First-principles data

Compound	System	Theory	Remark	Result
w-Al0.67Sc0.33N(0001) capacitor (Pt(111) electrodes, shorted, V = 0)	8 cation planes thick, ordered alloy with zigzag chains of the rarer cation, fcc Pt strained to fit the film, abrupt single-domain model, with Nb in place of the metal of the electrode's first plane at its top interface, polarized toward the top interface, at the interface that the polarization points toward	r²SCAN+rVV10	not checked against measurements; an electrode reconstructed	areal density of contacts from the film's Sc to the electrode's Nb 25.3 per nm²; shortest length of contacts from the film's Sc to the electrode's Nb 2.91 Å; mean length of contacts from the film's Sc to the electrode's Nb 3.74 Å; areal density of contacts from the film's Al to the electrode's Nb 21.7 per nm²; shortest length of contacts from the film's Al to the electrode's Nb 3.07 Å; mean length of contacts from the film's Al to the electrode's Nb 3.10 Å
rocksalt MgO	native O interstitial (O_i), net spin 1 μB at charge +1 and 0 μB at charge 0	HISS	-	mass-weighted displacement ΔQ between the charge states (+1/0) 1.91 amu^½ Å; largest displacement of an atom between the charge states (+1/0) 0.24 Å